Simulation summary

r2SCAN meta-GGA run on Be in bcc Mo at the Σ = 3 symmetric tilt boundary, GB plane (111), rotation axis [1-10], minimum-energy interstitial configuration, one solute per 0.69 nm² (remark: this method missed its lab check) finished: impurity segregation energy with respect to the substitutional position in bulk Mo (negative = attractive) = -1.39 eV